Calculated properties

r2SCAN+rVV10 gives Pbca HfO2(010) on Fd-3m ZnAl2S4(100) an interface separation energy of 1.64 J m⁻², a closest atomic contact across the interface of 1.75 Å and a dipole potential step across the interface of -1.55 eV.

HSE06 + SOC gives In0.875Ga0.125As/Al0.625Ga0.375As0.6875Sb0.3125 on In0.375Al0.625As(001) a conduction band offset (Al<sub>0.625</sub>Ga<sub>0.375</sub>As<sub>0.6875</sub>Sb<sub>0.3125</sub> relative to In<sub>0.875</sub>Ga<sub>0.125</sub>As) of 1.11 eV, a valence band offset (In<sub>0.875</sub>Ga<sub>0.125</sub>As relative to Al<sub>0.625</sub>Ga<sub>0.375</sub>As<sub>0.6875</sub>Sb<sub>0.3125</sub>) of 0.111 eV, a calculated bandgap of In<sub>0.875</sub>Ga<sub>0.125</sub>As of 0.376 eV and a calculated bandgap of Al<sub>0.625</sub>Ga<sub>0.375</sub>As<sub>0.6875</sub>Sb<sub>0.3125</sub> of 1.59 eV.

r2SCAN+rVV10 gives the CrB (010)/MgO (100) interface a closest atomic contact across the interface of 2.09 Å and a dipole potential step across the interface of 1.96 eV.

r2SCAN+rVV10 with HSE06 band edges predicts that the LiF (100)/MgBr<sub>2</sub> (0001) interface has a valence band offset (LiF relative to MgBr<sub>2</sub>) of -1.49 eV and a conduction band offset (LiF relative to MgBr<sub>2</sub>) of 4.90 eV.

r2SCAN+rVV10 gives I-42d MgGeP2(110) on Pnma Ca2Sn(001) an interface separation energy of 1.38 J m⁻², a closest atomic contact across the interface of 2.63 Å and a dipole potential step across the interface of 1.60 eV.

r2SCAN+rVV10 with HSE06 band edges predicts that the t-ZrO<sub>2</sub> (001)/orthorhombic perovskite BaTiO<sub>3</sub> (100) interface has a valence band offset (ZrO<sub>2</sub> relative to BaTiO<sub>3</sub>) of -0.896 eV and a conduction band offset (ZrO<sub>2</sub> relative to BaTiO<sub>3</sub>) of 1.28 eV.

r2SCAN+rVV10 with HSE06 band edges gives the Si<sub>2</sub>CN<sub>4</sub> (100)/SiO<sub>2</sub> (110) [I-42d] interface a valence band offset (Si<sub>2</sub>CN<sub>4</sub> relative to SiO<sub>2</sub>) of 2.17 eV and a conduction band offset (Si<sub>2</sub>CN<sub>4</sub> relative to SiO<sub>2</sub>) of 0.112 eV.

r2SCAN+rVV10 gives the CaIn<sub>2</sub>P<sub>2</sub> (0001)/SrIn<sub>2</sub>P<sub>2</sub> (0001) interface, fit 2 an interface separation energy of 2.66 J m⁻², a closest atomic contact across the interface of 2.78 Å and a dipole potential step across the interface of 0.0290 eV.

r²SCAN gives NiCuAl<sub>3</sub> (space group No. 164) a formation energy per atom of -0.46 eV/atom.

r2SCAN+rVV10 predicts that the Hf (10-11)/MgO (100) interface (remark: this method failed a lab check: work of separation) has an interface separation energy of 1.43 J m⁻².

r2SCAN+rVV10 predicts that the BaCl<sub>2</sub> (001)/BaZnOS (011) interface has an interface separation energy of 0.478 J m⁻², a closest atomic contact across the interface of 2.35 Å and a dipole potential step across the interface of 0.269 eV.

r2SCAN+rVV10 predicts that the Cr (100)/ZnTe (100) interface, fit 2 has a closest atomic contact across the interface of 2.61 Å and a dipole potential step across the interface of 0.136 eV.

r2SCAN+rVV10 gives the Ru (10-11)/4H SiC (11-20) interface (remark: this method failed a lab check: work of separation) an interface separation energy of 4.33 J m⁻².

r²SCAN predicts that Ga4Ti7O20 (space group C2/m) has a bulk modulus B of 197 GPa.

r²SCAN gives CsCl-type MgPd (space group No. 221) a ρ<sub>calc</sub> of 6.91 g/cc, an E<sub>compound</sub> − E<sub>competing</sub> phases of -78 meV per atom, an energy of cohesion of 3.62 eV/atom and a DOS at E<sub>F</sub> of 0.40 per eV per atom.

r2SCAN+rVV10 predicts that the RbF (100)/BaZnOS (010) interface has an interface separation energy of 0.449 J m⁻², a closest atomic contact across the interface of 2.65 Å and a dipole potential step across the interface of -2.29 eV.

r2SCAN+rVV10 gives the Co<sub>2</sub>MnSi (110)/LiBr (110) interface, fit 2 a closest atomic contact across the interface of 2.58 Å and a dipole potential step across the interface of 0.899 eV.

r²SCAN gives TiFeSb (space group No. 216) a bulk modulus B of 102 GPa.

r2SCAN+rVV10 with HSE06 band edges gives the ZnSe (110)/Ga<sub>2</sub>Se<sub>3</sub> (010) interface a valence band offset (ZnSe relative to Ga<sub>2</sub>Se<sub>3</sub>) of 0.0929 eV and a conduction band offset (ZnSe relative to Ga<sub>2</sub>Se<sub>3</sub>) of 0.379 eV.

r2SCAN+U predicts that FeTi<sub>2</sub>O<sub>5</sub>F (space group No. 109) has a ρ<sub>calc</sub> of 3.95 g/cc and an E<sub>compound</sub> − E<sub>competing</sub> phases of 55 meV per atom.

r2SCAN with HSE06 band edges gives a film of BeLa on a-SiO<sub>2</sub> (remark: a learned potential made the glass; doubtful) a p-SBH of 5.93 eV.

r2SCAN+rVV10 gives the interface between Ta (110) and C-terminated antiperovskite-structured Ti<sub>3</sub>AlC (001) a work of interfacial separation per unit area of 4.28 J m⁻², a min(W<sub>sep</sub>, 2γ_metal) of 4.28 J m⁻², a Young's contact angle of 60.1 degrees and an equilibrium interfacial distance d<sub>0</sub> of 1.71 Å.

r2SCAN+rVV10 with HSE06 band edges gives Fm-3m MgO(100) on I41/amd Mg2NF(001) a valence band offset (MgO relative to Mg<sub>2</sub>NF) of -1.46 eV and a conduction band offset (MgO relative to Mg<sub>2</sub>NF) of 1.56 eV.

r2SCAN+rVV10 gives the Au (110)/MgI<sub>2</sub> (0001) interface (remark: this method failed a lab check: work of separation) an interface separation energy of 0.432 J m⁻².